Formula & Symmetry & System & Method & Result \\
\hline
Fe5Pt3Pd2(101) surface & P4/mmm, tetragonal & 10.6 Å film & HSE06 & work function 4.4 eV \\
wurtzite-derived BeSiN2 & - & Pt_Be center, 1 in 8 & r²SCAN+D3(BJ)-ATM & substitution energy 7.9 eV \\